{"compound": "Sb2Se2Te", "space_group": "R3m", "system": "Bi-for-Sb substitution (Bi_Sb) (next to 6 Se), 1 of 14 replaced", "method": "r²SCAN+D3(BJ)", "substitutional energy [eV]": -0.45}
{"compound": "WMo2Ga", "space_group": "P42/mmc", "method": "PET-OMAD-S (machine-learned potential)", "VRH shear modulus G [GPa]": 120.7, "Young's modulus (Voigt–Reuss–Hill average) [GPa]": 310.1, "second-order elastic constant C11 [GPa]": 456.0, "second-order elastic constant C12 [GPa]": 131.2, "second-order elastic constant C13 [GPa]": 129.1, "second-order elastic constant C33 [GPa]": 467.5}
{"compound": "TlO3Cl", "space_group": "R3m", "system": "(11-20) surface, 8.9 Å thick film", "method": "HSE06 hybrid DFT", "specific surface energy [J/m^2]": 0.09}
{"compound": "In3ScO6", "space_group": "R-3", "method": "SevenNet-l3i5 (machine-learned potential)", "E_f [eV/atom]": -2.04}
{"compound": "LaCu2InO4", "space_group": "P-3m1", "system": "(11-20) surface, 9.0 Å thick film", "method": "r²SCAN+rVV10", "computed bandgap [eV]": 0.82}
{"compound": "HfCo4Zn8", "space_group": "C2/m", "system": "neutral Co on the Zn site (Co_Zn) (12-fold site), 26 atoms per supercell", "method": "HSE03", "electronic density of states near the Fermi level (within about 0.4 eV) [states/eV per atom]": 0.325, "spin polarisation in the vicinity of the Fermi level [%]": 1.34, "net spin magnetization integrated over the cell [μB]": 15.44, "maximum site-projected spin moment [μB]": 2.053}
{"compound": "elemental tin", "system": "(110)-oriented film, around 8 angstroms thick, outermost tin swapped out for silicon", "method": "BLYP", "remark": "doubtful", "electronic density of states near the Fermi level (within about 0.2 eV) [states/eV per atom]": 0.502}
{"compound": "NbCoAl", "space_group": "Pnma", "system": "(010) surface, 5.8 Å thick film", "method": "DFT (PBEsol)", "electronic density of states near the Fermi level (within about 0.2 eV) [states/eV per atom]": 0.808}